Calculated properties

With r2SCAN meta-GGA, we obtain for the (110) surface of MgHfNiCu (space group F-43m) (8.8 Å film) a workfunction of 3.93 eV.
Calculations on the (100) surface of TaNb5W2 (space group I4/mmm) (9.1 Å film) with HSE06 hybrid DFT yield a workfunction of 4.65 eV.